Calculated properties

MnCl2 [C2/m], oxygen substitutional on chlorine, 1 out of 24; r²SCAN+rVV10 (remark: doubtful: it includes the strain energy of another functional's geometry); ΔE_sub: 0.5 eV
PbSi5Ge6 [P3m1], antimony substitutional on germanium (site 2 of 6), 1 out of 18; LDA (remark: doubtful: it includes the strain energy of another functional's geometry); ΔE_sub: 0.9 eV
ordered NbS0.75Se1.25 [P3m1], chlorine substitutional on selenium (site 5 of 5), 1 out of 15; PBE+D3(BJ); ΔE_sub: -0.9 eV
CoNiSn4 [P4/mmm], silver substitutional on nickel, 1 out of 4; r2SCAN (remark: doubtful: it includes the strain energy of another functional's geometry); ΔE_sub: 1.2 eV
InAlSb2 [R3m], S substituting for Sb (next to 3 Al and 1 In), 1 in 14; PET-MAD-S 1.6 (machine-learned potential); ΔE_sub: -0.3 eV
Fe2CoNiB4 [Pm], manganese substitutional on iron (site 1 of 2), 1 out of 8; MACE-MPA-0 (machine-learned potential); ΔE_sub: -0.2 eV
Bi3SbTe6, magnesium substitutional on bismuth (site 2 of 3) in a sheet, 1 out of 6; r2SCAN; ΔE_sub: -0.7 eV
NbMoSSe3 [P3m1], arsenic substitutional on sulfur, 1 out of 4; MACE-MPA-0 (machine-learned potential) (remark: doubtful: it includes the strain energy of another functional's geometry); ΔE_sub: 2.0 eV
TaCo2 [Fd-3m], nickel substitutional on cobalt, 1 out of 16; SevenNet-l3i5 (machine-learned potential); ΔE_sub: 0.0 eV
Al5PAs4 [R3m], S substituting for P, 1 in 4; LAK (remark: doubtful: it includes the strain energy of another functional's geometry); ΔE_sub: 0.8 eV
AgCu2Sn [Pmn2_1], indium substitutional on tin, 1 out of 8; r2SCAN; ΔE_sub: -0.3 eV
In2Al2P3As [Pmm2], zinc substitutional on aluminum (next to 4 P), 1 out of 8; PBE (remark: doubtful); ΔE_sub: 1.3 eV
Al2NP [R3m], germanium substitutional on phosphorus, 1 out of 7; r²SCAN+D3(BJ) (remark: doubtful: it includes the strain energy of another functional's geometry); ΔE_sub: 2.7 eV
Zr2CN [P-3m1], chlorine substitutional on carbon (site 2 of 2), 1 out of 9; PBE; ΔE_sub: 0.5 eV
PtZn2 [Fm-3m], copper substitutional on platinum, 1 out of 8; PBE (remark: doubtful); ΔE_sub: 1.5 eV
4H-SiC [P6_3mc], boron substitutional on silicon (site 2 of 2), 1 out of 16; r2SCAN; ΔE_sub: 2.6 eV
TaCrMoC3 [P3m1], B substituting for C (next to 3 Cr and 3 Mo), under +1% of biaxial strain in the (0001) plane, 1 in 12; PBE; ΔE_sub: -0.4 eV
ordered TiCl1.5Br1.5, tin substitutional on titanium in a sheet, 1 out of 8; PET-OMat-S (machine-learned potential); ΔE_sub: 1.8 eV
ordered Zr0.75Ti0.25O2 [Fmm2], chlorine substitutional on oxygen (3-fold site), 1 out of 16; PBE (remark: doubtful: it relaxed to a cell whose proportions differ from the given one's by over 8%); ΔE_sub: 4.0 eV
CaCH2O3Cl [C2/m], scandium substitutional on calcium, 1 out of 4; SevenNet-l3i5 (machine-learned potential); ΔE_sub: 0.4 eV
Ge3Si [P-6m2], P substituting for Ge (site 1 of 3), 1 in 24; PET-OMAD-S (machine-learned potential); ΔE_sub: 0.3 eV
ZrSiS [P4/nmm], chlorine substitutional on sulfur, 1 out of 8; PBE; ΔE_sub: 0.9 eV
ordered TiSi0.75Ge0.25 [Fmmm], antimony substitutional on germanium, 1 out of 4; r²SCAN+rVV10 (remark: doubtful: it includes the strain energy of another functional's geometry); ΔE_sub: 0.9 eV
Cd2InGa3O8 [R-3m], nitrogen substitutional on oxygen (next to 1 Cd and 3 Ga), 1 out of 16; LDA (remark: doubtful: it includes the strain energy of another functional's geometry); ΔE_sub: 4.8 eV
B20 CoSi [P2_13], germanium substitutional on silicon, 1 out of 16; PBE; ΔE_sub: 1.0 eV
TiS [P-6m2], Pb substituting for Ti, 1 in 18; vdW-DF-cx (remark: doubtful: it includes the strain energy of another functional's geometry); ΔE_sub: 5.6 eV
WMoSe2Te2 [P3m1], Sb substituting for Se (next to 3 Mo), 1 in 8; optB88-vdW (remark: doubtful: it includes the strain energy of another functional's geometry); ΔE_sub: 1.9 eV
InTe [P63/mmc], Pb substituting for In, under -1.2% of biaxial strain in the (0001) plane, 1 in 16; PET-OMat-S+D3(BJ) (machine-learned potential); ΔE_sub: 0.9 eV
Ga2PAs [P3m1], In substituting for Ga (site 1 of 6), 1 in 18; PBEsol; ΔE_sub: 0.5 eV
PdS2 [Pbca], gold substitutional on palladium, 1 out of 8; r²SCAN+D3(BJ) (remark: doubtful: it includes the strain energy of another functional's geometry); ΔE_sub: 1.4 eV
Ti2Pt2AlP [R3m], Ir substituting for Pt (next to 1 Al, 3 P and 4 Ti), 1 in 8; PET-OMat-S (machine-learned potential); ΔE_sub: 0.0 eV
BiTaN2S [P-6m2], silicon substitutional on bismuth, 1 out of 6; r2SCAN; ΔE_sub: -3.4 eV